[PBEsol ΔSCF on r²SCAN geometries] Mo(110)/a-Al₂O₃/Mo(110) MIM structure with 6.2 added oxygen atoms per nm², Mo atom (bonded to 1 C at 2.18 Å, 1 O at 2.47 Å and 6 Mo at 2.54 to 3.19 Å; bonded to the added C; in the electrode's outer plane) at interstitial C (in the electrode's outer plane) in a stack (remark: atoms' shifts narrowly missed their lab check; one small model of the interface; the stack has a lower, rebuilt form; includes a wider rearrangement of the stack): Fermi-level-referenced Mo 3d5/2 binding energy (calibrated with one measured line) = 228.08 eV, Mo 3d XPS chemical shift from the mean line of the electrode interior in the defect-free stack = -0.04 eV, initial-state contribution to the Mo 3d core-level shift relative to the mean line position inside the electrode without the defect = 0.08 eV, contribution of final-state effects to the molybdenum 3d XPS shift from the mean peak position inside the electrode of the defect-free system = -0.12 eV
[HSE06 ΔSCF on r²SCAN+rVV10 geometries] AlN(101̄0) with one OH adsorbed at each top-layer Al site and one H at each top-layer N site, Mo atom (bonded to 2 O and 2 Cl, and to 2 O of the surface) of intact adsorbed MoO2Cl2, adsorbed at a surface density of 1.08 × 10¹⁴ per cm² (remark: its lab check passed, but had no case like this; the surface is metastable, as it has a lower form; its calibration, in a metal, may not carry over; less sure, as electrons probably drifted into a level that the hole pulls down; functionals disagree widely; less sure for a transition metal in a compound): Mo 3d5/2 binding energy (referenced to the vacuum level of the adsorbate-free surface, calibrated to one measured line) = 238.04 eV
[PBEsol ΔSCF on r²SCAN+rVV10 geometries] bare (110)-oriented molybdenum surface, surface Mo atom (bonded to H and 10 Mo, and to B of the adsorbate; level with the adsorbate-free surface's top heavy atom; one of 3 alike) beside intact adsorbed BH3, adsorbed at a surface density of 0.89 × 10¹⁴ per cm² (remark: its lab check passed, but had no case like this): Mo 3d5/2 BE (vs. EF, one-point calibration to experiment) = 227.73 eV, Mo 3d5/2 relative binding energy (substrate line set to zero) = -0.16 eV
[PBEsol ΔSCF on r²SCAN+rVV10 geometries] clean InP(110), Mo atom (bonded to 2 O and 2 Cl, and to P of the surface) of intact adsorbed MoO2Cl2, adsorbed at a surface density of 0.68 × 10¹⁴ per cm² (remark: its lab check passed, but had no case like this; its calibration, in a metal, may not carry over; less sure, as electrons probably drifted into a level that the hole pulls down; functionals disagree widely; less sure for a transition metal in a compound): Mo 3d5/2 binding energy (referenced to the vacuum level of the adsorbate-free surface, calibrated to one measured line) = 235.87 eV